With DFT-HSE06, we obtain for S_P–Va_Ga in GaP (charge 0, spin 1, about C3v symmetry, nucleus: P with 3 Ga at 2.34 to 2.36 Å, with the most spin, mean of 3 alike) (remark: the isotropic part lacks core polarization) a principal ³¹P hyperfine value (smallest in size) of 166 MHz, a principal ³¹P hyperfine value (middle in size) of 169 MHz and a principal ³¹P hyperfine value (largest in size) of 399 MHz.
Calculations on cleavage of the Si-O bond at Si(CH₃)₂-O by the OH⁻ anion in water, low-κ organosilicate ring model Si(CH₃)₂O(SiH₂O)₃ (3 extra explicit H2O, [etchant] = 1 M, associative pathway) with LC-ωPBE-D3(BJ)/SMD//B3LYP-D4 (remark: this method missed its lab check) yield a Gibbs energy barrier at 25 °C (largest rise from the reactants or any minimum reached first) of 74.3 kJ/mol and a log10 of the Eyring rate per bond in s⁻¹ (25 °C, 1 mol/L of etchant) of -0.2.
Calculations on the reaction Si-Si + HBr → Si-Br + H-Si of one molecule with one Si-Si bond in a-SiC:H with 42 at.% H (modeled as Si₄₀C₄₄H₆₀) (at a representative 2.31 Å Si–Si bond, attacked Si coordinated by 1 H, 2 C and 1 Si, leaving Si by 2 C and 2 Si at 103°, 113° and 114° to the bond) with transition-state theory on r2SCAN+rVV10 (remark: not checked against measurements; the glass is a bond-switching model; other bonds change too; the highest of 2 saddles; no tunnelling or back reaction) yield a log10 of the prefactor in s⁻¹ (including the zero-point term, 900 °C) of 13.1.
Calculations on an O atom (bonded to 1 In, 1 Ga and 2 Zn; 3.90 Å from the defect) at interstitial H (charge +1; as a hydroxyl; nearest metals Zn at 2.5 Å, Zn at 2.5 Å, Zn at 2.6 Å, Ga at 3.1 Å and In at 3.6 Å) in amorphous 1:3:6 indium-gallium-zinc oxide with LAK on r2SCAN geometries (remark: such values missed their lab check; a learned potential made the glass; includes a lasting rearrangement of the glass) yield a quadrupole coupling C_Q of ¹⁷O of 2.30 MHz.
Calculations on a C atom (bonded to 4 C; C-C 1.52 to 1.54 Å) of intact adsorbed 2,2,6,6-tetramethyl-3,5-heptanedione (enol) on bare Ru(0001) (coverage 0.63 per nm²) with PBEsol ΔSCF on r2SCAN+rVV10 geometries (remark: its lab check passed, but had no case like this) yield a core-level C 1s binding energy (from the Fermi level, calibrated to one measured line) of 285.30 eV.
Calculations on a freestanding 3 nm (101̄0) film of Pd₂Al₃ (space group No. 164) (25 atomic layers, symmetric Al termination) with DFT-r2SCAN yield a density of states at the Fermi level of 0.225 states/(eV atom).
Calculations on the reaction IrCp(CO)2* + H* → Ir(CO)2* + CpH* on Ir(100) with harmonic transition-state theory on optB88-vdW//rev-vdW-DF2 (remark: the same calculation in rev-vdW-DF2 missed its lab check on barriers; an adsorbate's ring lies on the surface, and has nearly left its metal; the path may rise further; only an estimate, as no saddle converged) yield a log10 of the forward rate constant in s⁻¹ (200 °C, per site at unit coverages) of 0.2, a log10 of the forward rate constant in s⁻¹ (300 °C, per site at unit coverages) of 2.4 and a log10 of the forward rate constant in s⁻¹ (400 °C, per site at unit coverages) of 4.0.
Calculations on a Zr_Y center in cubic Y₂O₃ (space group No. 206) (charge -1, on the Y site with 6 O at 2.25 to 2.33 Å, atom: Zr with 6 O at 2.11 to 2.74 Å, part of the defect) with r2SCAN ΔSCF (remark: such values missed their lab check, which had only other elements) yield a core-level Zr 3d binding-energy shift (relative to Zr on Y's site at charge +1) of -2.07 eV, an initial-state part of the Zr 3d shift (relative to Zr on Y's site at charge +1) of -1.32 eV and a final-state (screening) part of the Zr 3d shift (relative to Zr on Y's site at charge +1) of -0.75 eV.
Calculations on a single Ag-for-Ti substitution 0.8 Å under the mixed Si–Ti termination of TiSi(210) (axes b < c < a) with BEEF-vdW on rescaled rev-vdW-DF2 geometries (remark: the same calculation in rev-vdW-DF2 missed its lab check on pure metals) yield a substitution energy (Ag taken from solid Ag, Ti returned to solid Ti) of 2.10 eV and a segregation energy (from the like site 5.1 Å deep, negative if this site is favored) of -1.29 eV.
Calculations on the gas-phase ligand exchange TiH2F2 + SiH4 → TiH3F + SiH3F with r2SCAN-D4//ωB97X-D3(BJ) (remark: not checked against measurements) yield a reaction enthalpy at 298 K of 120.6 kJ/mol.
With RPBE on r2SCAN geometries, we obtain for the recoil ejection of Co from the surface of adsorbate-free Co(0001) (momentum imparted at polar angle 50° from the outward normal, azimuth random among open directions, to the outermost Co (9 Co–Co bonds to the surface), cell area 0.63 nm², T = 0 K) (remark: the same calculation in r2SCAN missed its lab check on differences between elements' cohesive energies) a frozen-atom removal energy (to take neutral Co far away with every atom frozen) of 5.46 eV.
Calculations on a 6-atom In cluster on Pt(111) (unreacted with the surface) with RPBE (remark: the same calculation in r2SCAN+rVV10 missed its lab check; a larger cell may hold a lower, longer shape) yield an energy of the heaped or upright form less the flat-lying form of 1.08 eV.
With DFT-HSE06, we obtain for Al_La–Va_O in A-type La₂O₃ (charge -2, spin 1, on the O site with 4 La at a mean 2.39 Å, about C1 symmetry, nucleus: O with 4 La at 2.32 to 2.43 Å, 4.65 Å from the atom with the most spin, mean of 2 alike) (remark: the ground state is unsure; probably depends on the cell's size) a principal ¹⁷O hyperfine value (smallest in size) of 0.58 MHz, a principal ¹⁷O hyperfine value (middle in size) of 0.85 MHz, a principal ¹⁷O hyperfine value (largest in size) of -5.25 MHz and a core-polarization part of the isotropic ¹⁷O hyperfine coupling of 1.42 MHz.
With r2SCAN with HSE06 band edges, we obtain for interstitial Pd in Ga7AlAs8 (space group F-43m) (an ordered alloy, with the pure elements as reservoirs) (remark: a lower state may be missing; not checked against measurements) a formation energy with Fermi level in mid gap of 1.20 eV and a most stable charge with Fermi level in mid gap of 0.00 e.
Calculations on Mg_Ga–Va_As in GaAs (charge -2, atom: Ga with 3 As at 2.51 to 2.63 Å and 1 Mg at 2.89 Å, 2.0 Å from the defect) with DFT-r2SCAN yield a Bader charge of Ga (ground state) of 0.09 e and a change in the Bader charge of Ga (from the perfect crystal) of -0.58 e.
With r2SCAN+rVV10, we obtain for an unsupported (110) slab of rutile TiO₂ (space group P42/mnm) containing 6 cation layers (2×1, no adsorbates, 1 Zn_Ti + 1 V_O / 38 Å², dopants in the outermost cation layer) (remark: not checked against measurements; the k-mesh can miss a band edge) an ionisation energy (face near the dopants) of 6.87 eV, an ionisation energy (far face) of 7.24 eV, an electron affinity (face near the dopants) of 4.94 eV, an electron affinity (far face) of 5.31 eV and a computed band gap (counting any surface states) of 1.9 eV.
Calculations on the reaction Fe(acac)2* + F* + Sn(acac)2(g) → Fe(acac)3* + SnF(acac)(g) at a top Fe atom (originally bonded to 5 F) on fivefold site on the (011̄2) surface of FeF₃ (1.33 nm^2 surface supercell) with r2SCAN+rVV10 (remark: not checked against measurements; a state may be metastable; crowded by its periodic images) yield a reaction energy of the ligand's uptake of 0.73 eV.
Calculations on an O atom (bonded to 2 In, 1 Ga and 1 Zn; to 1 In, 1 Ga and 1 Zn without the defect; 3.74 Å from the defect) at an O vacancy (charge +2; the missing O was bonded to 2 In, 1 Ga and 1 Zn; nearest metals Ga at 1.6 Å, Zn at 2.1 Å, In at 2.6 Å, In at 2.8 Å and Zn at 3.4 Å) in amorphous 2:1:2 indium-gallium-zinc oxide with LAK on r2SCAN geometries (remark: such values missed their lab check; a learned potential made the glass) yield a quadrupole coupling C_Q of ¹⁷O of 2.79 MHz.
With HSE06 on r2SCAN geometries, we obtain for Si substituting for Al at the Al core of a 30° Shockley partial in AlAs (space group No. 216) (Burgers vector 1/6⟨112⟩, line along ⟨110⟩, glide plane (111), core structure: glide set, with its core atoms paired along the line, one defect per 16.1 Å of line) (remark: the same calculation in r2SCAN missed its lab check in Si; includes the potential of a charged line, which depends on the cell) a binding energy to the dislocation (positive if they attract, Fermi level 0.86 eV above the valence band) of 1.07 eV and a binding energy to the dislocation (positive if they attract, Fermi level 1.83 eV above the valence band) of 1.07 eV.
Calculations on the aqueous conversion of [MoO(NO3)(OH)2(H2O)2] (distorted octahedral, doublet, ligand bound by 1 O) to [MoO(NO3)(OH)2(H2O)] (octahedral, doublet, ligand bound by 2 O) (balanced by liquid water; ligand, in any protonation state: nitrate) with r2SCAN-D4/SMD//B3LYP-D4 with no outer waters (remark: not checked against measurements) yield a standard Gibbs energy change at 25 °C of -5.1 kJ/mol.
Calculations on HCOOH on an initially clean (101̄0) surface of GaN (coverage 1.01 per nm², reacted: split into CHO2 (on Ga) and H (on N), 1 O-H bond opened) with RPBE-D3//r2SCAN+rVV10 (remark: not checked against measurements; other products may be lower) yield a reactive adsorption energy from the gas (negative if exothermic) of -2.76 eV.
With TASK on r2SCAN geometries, we obtain for 4H-SiC (P63mc) doped with 7.6×10²⁰ cm⁻³ In (1.56% of the Si sublattice) (periodic supercell, dopant charge state q = 0, h site next to 4 C, undoped r2SCAN cell parameters, site point group 3m, SOC not included) (remark: not checked against measurements; another form is close in energy, and other methods may prefer it; its carriers are neither clearly free nor bound; the valence band edge is ill-defined) a computed mean energy of the minority-spin impurity band in the gap (above the valence band edge) of 0.06 eV, a computed bottom of the minority-spin impurity band in the gap (above the valence band edge) of -0.03 eV, a computed top of the minority-spin impurity band in the gap (above the valence band edge) of 0.18 eV, a filling of the minority-spin impurity band in the gap of 49 %, a share on In of the minority-spin impurity band in the gap of 10 % and a share on In's neighbors of the minority-spin impurity band in the gap of 25 %.
With rev-vdW-DF2, we obtain for Ti(CH₃)Cl₃* dissociation into Ti(CH₃)Cl₂* and Cl* on Si-terminated C54 TiSi₂(111) with 8.8 Si adatoms per nm² (cell cross-section 1.36 nm^2) (remark: this method missed its lab check on clean surfaces' barriers) an activation barrier from the adsorbed reactant of 0.40 eV, an energy of the transition state relative to the gas-phase reactant of -0.08 eV and an energy of the transition state less that on the clean surface, both relative to the gas of 0.24 eV.
Calculations on CH₃NH(ads) → CH₃N(ads) + H(ads) on Al/Cu-terminated θ-CuAl₂(101) with RPBE//rev-vdW-DF2 yield an activation barrier from the adsorbed reactant of 1.42 eV.